First-principles data

When KTb₂CuS₄ (No. 63) is calculated with r2SCAN, the effective mass of electrons is 0.65 m0.

We ran r2SCAN+U on LiNi₂O₄ (No. 74) and found that its effective mass of electrons is 2.60 m0.

When Ac₂AgUS₆ (No. 146) is calculated with r2SCAN+rVV10, the effective mass of electrons is 4.00 m0.

We ran r2SCAN+rVV10 on Cs2AgPuBr6 (Fm-3m) and found that its effective mass of electrons is 8.30 m0.